Calculated properties

HSE06 on r2SCAN geometries run on amorphous In-Ga-Zn oxide (In:Ga:Zn = 3:2:1), O atom (bonded to 1 In, 1 Ga and 1 Zn; 2.75 Å from the defect) at an O vacancy holding one H (charge +1; as H on metal; the missing O was bonded to 2 In, 1 Ga and 1 Zn; nearest metals In at 2.0 Å, In at 2.1 Å, Ga at 2.7 Å, Zn at 2.9 Å and Zn at 3.0 Å) (remark: such values missed their lab check; a learned potential made the glass) finished: NQCC C_Q for ¹⁷O = 4.83 MHz
HSE06 on r2SCAN geometries run on amorphous Ga-Zn mixed oxide with a molar Ga-to-Zn ratio of 2:1, O atom (bonded to 2 Ga and 1 Zn; 2.88 Å from the defect) at an O vacancy holding one H (charge +1; as H on metal; the missing O was bonded to 2 Ga and 1 Zn; nearest metals Ga at 1.7 Å, Zn at 2.0 Å, Ga at 2.5 Å, Zn at 2.9 Å and Ga at 3.1 Å) (remark: such values missed their lab check; a learned potential made the glass; includes a lasting rearrangement of the glass) finished: NQCC C_Q for ¹⁷O = 6.21 MHz
r2SCAN run on amorphous In-Zn mixed oxide with a molar In-to-Zn ratio of 2:1, O atom (bonded to 3 In and 1 Zn; 2.77 Å from the defect) at an O vacancy holding one H (charge -1; as H on metal; the missing O was bonded to 2 In and 2 Zn; nearest metals Zn at 2.1 Å, Zn at 2.2 Å, In at 2.5 Å, In at 2.5 Å and In at 3.2 Å) (remark: such values missed their lab check; a learned potential made the glass; the structure isn't a minimum in HSE06; it may ionize in a larger cell; metals trap two of the electrons, and in HSE06 such forms are almost never as stable as charge +1; includes a lasting rearrangement of the glass) finished: NQCC C_Q for ¹⁷O = 2.28 MHz, electric-field-gradient (EFG) asymmetry η = 0.67
r2SCAN run on amorphous In-Zn mixed oxide with a molar In-to-Zn ratio of 1:5, O atom (bonded to 1 In and 3 Zn; 3.32 Å from the defect) at an O vacancy holding two H (charge 0; as two H on metals; the missing O was bonded to 2 In and 2 Zn; nearest metals Zn at 2.1 Å, Zn at 2.1 Å, In at 2.2 Å, In at 2.8 Å and Zn at 3.2 Å) (remark: such values missed their lab check; a learned potential made the glass) finished: NQCC C_Q for ¹⁷O = 1.53 MHz, electric-field-gradient (EFG) asymmetry η = 0.49